First-principles data

With BEEF-vdW, we obtain for the (010) surface plane of Sn2 Te5 [C2/m] (4.3 Å film) an ionization potential (IP) of 5.12 eV. Calculations on a neutral Ba vacancy in Ba2Pd4ZnIn3 [C222] (30-atom cell, from the pure elements) with DFT-HSE06 (remark: doubtful: it includes the strain energy of another functional's geometry) yield a formation enthalpy of 2.73 eV. With DFT-PBEsol, we obtain for Ca1 Cl2 H1 [P1] an a-axis lattice constant of 10.75 Å, a unit cell dimension b of 10.89 Å and a unit cell dimension c of 10.89 Å. Calculations on the (001) surface plane of Bi1 Lu1 O4 [P2/c] (10.8 Å film) with rev-vdW-DF2 yield an electron affinity of 6.49 eV. With DFT-PBEsol, we obtain for Ba2 Br3 I3 Pb1 [P-62m] (remark: doubtful: the cell and its end members may not have kept one structure) an energy of mixing ΔE_mix (reference states: BaBrI and PbBrI, both in space group P-62m) of 10.04 meV/atom. Calculations on C5 Nb1 Ta2 V2 [I4/mmm] with DFT-PBEsol yield a ΔE_f of -0.56 eV per atom. With rev-vdW-DF2, we obtain for Nb1 Se4 Te4 W3 [P3m1] (remark: doubtful) a mean density of states in a window of roughly ±0.4 eV centred on E_F of 0.273 states/eV per atom. Calculations on MgHf2Zr2N5 [Cm] with DFT-r2SCAN yield an average distance from Hf to its 6 nearest neighbors of 2.248 Å and an average distance from Zr to its 6 nearest neighbors of 2.276 Å. Calculations on a neutral Cs-site vacancy (V_{Cs}) in Bi2 Ca2 Cs1 Rb1 [P4mm] (24-atom cell) with DFT-r2SCAN (remark: doubtful: a label or description may not fit the structure that was computed) yield a mean outward displacement of first-shell atoms from the defect site of -0.064 Å. Calculations on a Be-on-Ge substitution (Be_{Ge}) in thortveitite-type scandium pyrogermanate (1 in 6) with DFT-PBEsol yield an energy of substitution of 2.78 eV. With DFT-HSE06, we obtain for an In-on-Mg substitution (In_{Mg}) in Mg2 Pd9 Ta1 [P4/mmm] (1 in 8) an energy of substitution of -0.21 eV. Calculations on Al6 As5 N1 [P31m] with SG4 yield a photon energy at which the absorption coefficient reaches 10 μm⁻¹ of 2.588 eV, a R(589 nm) of 34.43 %, an index of refraction n for 589 nm light of 3.836, an extinction coefficient κ (λ = 589 nm) of 0.117, an index of refraction n for 193 nm light of 1.247 and an extinction coefficient κ (λ = 193 nm) of 2.587. Calculations on Ac1 At3 [P6_3/m] with DFT-PBEsol yield an elastic-constant Debye temperature T_D of 110.3 K. With DFT-PBEsol, we obtain for Pd substituting for Pt in Ir2Pt [P-3m1] (1 in 9) a mean density of states in a window of roughly ±0.4 eV centred on E_F of 1.157 states/eV per atom. With DFT-PBEsol, we obtain for the (100) surface plane of Ca1 O3 [Aea2] (11.3 Å film) an ionization potential (IP) of 4.61 eV. With DFT-HSE06, we obtain for the (11-20) surface plane of Ni2 Te1 Y2 [P-6m2] (4.0 Å film) a mean density of states in a window of roughly ±0.2 eV centred on E_F of 0.493 states/eV per atom. Calculations on the (100) surface plane of In1 Pd4 Sb3 [Imm2] (8.1 Å film) with r2SCAN+rVV10 yield a work function Φ of 4.68 eV. With r2SCAN+rVV10, we obtain for a H-on-O substitution (H_{O}) in Ba1 C1 F2 Mn1 O3 [P6_3/m] (1 in 18) an energy of substitution of 5.30 eV. With DFT-PBEsol, we obtain for NaGeSb [P63mc] a C44 of 12.97 GPa, a ν_H of 0.258, a v_L (polycrystal) of 3.461 km s⁻¹, an isotropic aggregate V_S of 1.977 km s⁻¹ and an elastic-constant Debye temperature T_D of 216.9 K. Calculations on the (010) surface of WCrO4 [Cmmm] (6.7 Å film) with DFT-PBEsol (remark: not the ground state) yield a surface formation energy of 0.89 J/m2. With DFT-r2SCAN, we obtain for Au2 Bi3 Cu4 Sn3 [P3m1] an a-axis lattice constant of 4.341 Å and a unit cell dimension c of 15.77 Å. With DFT (LDA), we obtain for a 2D slab of phosphorus (P) [P-3m1] (3 layers) an energy of cleavage of 0.44 J/m2. Calculations on the (311) surface plane of Cr1 Ir3 [Pm-3m] (6.8 Å film) with r2SCAN+rVV10 (remark: doubtful: it includes the strain energy of another functional's geometry) yield a surface formation energy of 3.60 J/m2. With DFT-PBEsol, we obtain for B1 Hf2 Ir6 [Fm-3m] a ΔE_f of -0.86 eV per atom.